{"compound": "second transition state in the aqueous cleavage of the Si-C bond of Si(OH)F2-CH2SiH3 (a cluster model of SiC or SiCO) by water (helped by ethylenediamine)", "system": "3 further explicit waters, etchant at 1 mol/L, associative path; at this point: Si-C breaks and 2 H transfers", "method": "ωB97M-V/SMD//B3LYP-D4", "Si–C(leaving group) Wiberg bond index": 0.19, "IAO partial charge of the central Si [e]": 1.92, "IAO-derived partial atomic charge on the C being displaced [e]": -1.21}